DFT results

* Ru(acac)2 adsorbed on the Ru(101̄1) surface, acac: acetylacetonate: r2SCAN+rVV10//rev-vdW-DF2 (remark: the same calculation in rev-vdW-DF2 missed its lab check) formation energy relative to Ru(s), CH₄(g), H₂O(g) and H₂(g) 8.39 eV
* gas-phase reaction Rh(acac)(cod) → Rh(acac) + cod, acac: acetylacetonate, cod: 1,5-cyclooctadiene: rev-vdW-DF2//PBE0-D3(BJ) (remark: not checked against measurements; a ground state's spin is unsure) ΔrH(298 K) 380.1 kJ/mol
* a-Al₂O₃ with an OH site density of 7.2 sites/nm², bis(ethylcyclopentadienyl)ruthenium adsorbed on a full inhibitor layer of (dimethylamino)trimethylsilane (bound by SiMe3(NMe2) + H* → SiC3H9* + C2H7N; 2.7 per nm²), less one molecule per cell,, in-plane cell area 1.11 nm²: transition-state theory on HSE06-D3(BJ)//r2SCAN+rVV10 (remark: not checked against measurements; one patch of a glass that a learned potential made; the slab has a lower form; with estimated vibrations) Arrhenius parameter Ea of molecular desorption at 250 °C 0.94 eV, common logarithm of k_des in s⁻¹ for the molecularly adsorbed species leaving intact at 150 °C 7.0, common logarithm of k_des in s⁻¹ for the molecularly adsorbed species leaving intact at 250 °C 9.2, common logarithm of k_des in s⁻¹ for the molecularly adsorbed species leaving intact at 350 °C 10.6
* orthorhombic silicon carbodiimide nitride (Si₂CN₄) [Aea2], F substitutional on N (FN), substitution at the 8b Wyckoff site, 1-fold coordinated by carbon, mean distance 1.21 Å, chemical potentials set to those of the pure elements: r2SCAN with HSE06 band edges (remark: not converged with the cell's size; not checked against measurements) formation energy ΔEf with the Fermi level at the center of the bandgap -1.83 eV, most stable charge state with the Fermi level at midgap 0.00 e
* gas-phase reaction SiF2(CH3)2 → SiF(CH2)(CH3) + HF: optB88-vdW//PBE0-D3(BJ) (remark: not checked against measurements) ΔrH(298 K) 379.5 kJ/mol
* a-In–Ga–Zn–O with cation ratio In:Ga:Zn = 1:4:1, O atom (bonded to 2 Ga and 1 Zn; 3.96 Å from the defect) at interstitial H (charge -1; as H on metal; nearest metals Ga at 1.6 Å, Ga at 2.5 Å, In at 2.7 Å, Ga at 2.9 Å and Ga at 3.4 Å): LAK on r2SCAN geometries (remark: such values missed their lab check; a learned potential made the glass; usually not the lowest form at this charge) ¹⁷O QCC (C_Q) 4.38 MHz
* α-quartz SiO₂(0001) slab with 4.9 HBr adsorbed per nm² of its initially bare, Si–O–Si-bridged face, 1.44 nm² slab cell: RPBE//r2SCAN+rVV10 (remark: a rebuilt layer, which a real surface needn't reach) ΔE_vac vs. the unmodified surface (referenced to the potential deep in the slab) -0.66 eV
* gaseous TaCl4(NEt2), name: tetrachloro(diethylamido)tantalum: binary-encounter-Bethe (BEB) theory on Hartree-Fock orbitals with an ωB97M-V threshold (remark: not checked against measurements; Hartree-Fock's electronic state may differ from DFT's) Maxwell-averaged electron ionisation rate coefficient ⟨σv⟩ at Te = 2 eV 4e-16 m³/s, Maxwell-averaged electron ionisation rate coefficient ⟨σv⟩ at Te = 3 eV 4e-15 m³/s, Maxwell-averaged electron ionisation rate coefficient ⟨σv⟩ at Te = 5 eV 3.1e-14 m³/s, Maxwell-averaged electron ionisation rate coefficient ⟨σv⟩ at Te = 10 eV 1.8e-13 m³/s
* perovskite SrTiO3 with 1 Ga for Ti and 1 interstitial H in 8 formula units, lowest arrangement found, stress-free, space group Pm, pseudocubic axes a ≤ b ≤ c: r2SCAN+rVV10 (remark: not checked against measurements; its symmetry isn't settled) unit-cell dimension a 3.880 Å, lattice constant b 3.917 Å, c 3.917 Å, V_cell/Z 59.54 Å^3, mean bridging-anion bond angle between neighbouring octahedra 171.6 °
* aqueous cleavage of the B-O bond of [B(OH)F2-OSiH3]⁻ (a cluster model of borosilicate glass) by HF, dissociative route in 1 M etchant with 3 extra explicit solvent waters: PBE0-D3(BJ)/SMD//B3LYP-D4 (remark: this method missed its lab check) G(reactant complex) − G(separated reactants) at 25 °C 12.1 kJ/mol, Gibbs energy of the first transition state relative to the separated reactants (B-O breaks and H transfer, 25 °C) 68.5 kJ/mol, relative Gibbs free energy of the intermediate at 25 °C (bond broken and not replaced, separated reactants = 0) 62.5 kJ/mol, Gibbs free energy of the product complex relative to the separated reactants at 25 °C -0.7 kJ/mol
* polar Pca2₁ phase of ZrO₂ with 6.25 cat.% Co and compensating vacancies on 3.12% of O sites, zero stress, single Zr₃₀Co₂O₆₂ SQS, single domain, axis 1 ∥ long axis, axis 3 ∥ P (fluorite reference): r2SCAN+rVV10 (remark: not checked against measurements) second-order elastic constant C11 332 GPa, second-order elastic constant C22 357 GPa, second-order elastic constant C33 366 GPa, second-order elastic constant C23 123 GPa, second-order elastic constant C13 105 GPa, second-order elastic constant C12 130 GPa
* periclase (magnesium oxide), N-vacancy pair (NO–VMg), global-minimum configuration found for each charge state: DD-r2SCAN (remark: not checked against measurements) relaxation volume at charge +1, Fermi level at the top of the valence band 7.4 Å^3, relaxation volume in charge state +1 with the Fermi level at the conduction band minimum 17.7 Å^3
* reaction of the HF₂⁻ anion with SiF₃–OSi(OSiH₃)₃ (model compound for SiO₂) that cleaves the Si–O linkage in water, 1 M etchant, 3 more waters treated explicitly, associative channel: B3LYP-D4/C-PCM (remark: this method missed its lab check; rough, as its top isn't a saddle) Gibbs free energy increase at 25 °C between the two points that define the ωB97M-V barrier 23.3 kJ/mol
* amorphous In-Ga-Zn oxide (In:Ga:Zn = 1:3:6), O atom (bonded to 2 Ga and 1 Zn; 2.25 Å from the defect) at interstitial H (charge -1; as a hydroxyl; nearest metals Zn at 2.5 Å, Zn at 2.6 Å, In at 2.7 Å, Ga at 3.0 Å and Zn at 3.0 Å): HSE06 on r2SCAN geometries (remark: such values missed their lab check; a learned potential made the glass; it may ionize in a larger cell; metals trap two of the electrons, and in HSE06 such forms are almost never as stable as charge +1; includes a lasting rearrangement of the glass; the sign means little, as η is near 1) ¹⁷O QCC (C_Q) -4.99 MHz
* H_i near the interface of Al₀.₂₅Ga₀.₇₅N grown pseudomorphically on GaN(0001), 0.1 Å into the Al0.25Ga0.75N from interface 2, the N face, (000-1), of GaN against Al0.25Ga0.75N, bonded to 1 Ga + 1 N at charge +1, bonded to 1 Al + 2 Ga at charge -1: HSE06 (remark: one site in one model; one charge is only metastable; this method missed its lab check; includes rebonding) ε_vert(0→+1) − E_VBM(GaN) -0.01 eV, lattice relaxation energy following the vertical 0 → +1 transition 3.65 eV, offset ΔQ of the potential energy minima in the configuration coordinate diagram, +1/0 8.4 amu^½ Å
* gas-phase reaction AlF → Al + F: ωB97M(2)//PBE0-D3(BJ) (remark: not checked against measurements) bond dissociation energy at 298 K (as an enthalpy) 674.0 kJ/mol